{"compound": "monoclinic Tc2ZnSi3", "space_group": "C2/c", "method": "DFT-r2SCAN", "mass density [g/cc]": 7.37, "energy relative to competing phases [meV/atom]": 12, "cohesive energy of the solid [eV per atom]": 5.13}
{"compound": "tetragonal CoMnN", "space_group": "P4/mmm", "method": "DFT-r2SCAN", "mass density [g/cc]": 6.85, "energy relative to competing phases [meV/atom]": 145, "cohesive energy of the solid [eV per atom]": 4.49, "density of states at the Fermi level [per eV per atom]": 0.43}